SevenNet-0 (machine-learned potential) predicts that a neutral Sb-on-As antisite (site 2 of 2) in Ga3Al4As2Sb5 (P1) (28-atom cell, from the pure elements) has a ΔE_f of 0.50 eV.
HSE06 hybrid DFT predicts that a tin dopant on a gallium site (Sn_Ga) (next to 2 As and 2 P) in As2 Ga3 P1 (C222) (4.17% Sn-doped) has a theoretical maximum bandgap in the neighbourhood of the Fermi energy of 1.522 eV and a theoretical occupied-unoccupied gap of 0.000 eV.
optPBE-vdW gives a (100) film of Ag4Zn5 (about 8 Å thick ({110} on the underlying cubic axes), with Au for the outermost Ag) a work function φ of 4.47 eV.
DFT (PBEsol) predicts that Ni1 Zn3 Zr4 (P4/mmm) (remark: without LO-TO splitting) has a highest-frequency Γ mode without LO–TO splitting of 205 cm⁻¹.
HSE06 hybrid DFT predicts that the (100) surface of Cd2 P4 Si1 Sn1 (I-4) (8.6 Å slab) has an average nearest-neighbour interatomic distance of 2.362 angstrom, a film thickness (nucleus to nucleus) of 8.550 angstrom and a shortest interatomic distance of 2.238 angstrom.
HSEsol predicts that the (100) surface of FePdNi4 (C2/m) (15.1 Å film) has a work function φ of 4.24 eV.
HSE12 predicts that the (101) surface of La5Zn4Al (P4/mmm) (10.9 Å film) (remark: doubtful: it includes the strain energy of another functional's geometry) has a γ_surf of 1.06 J/m^2.
SOGGA11 gives Ag4 Al7 Cu2 In1 (Cm) (distant dopant pair) (remark: doubtful: it includes the strain energy of another functional's geometry) a pairwise interaction energy ΔE_int (positive = repulsive) of -0.139 eV.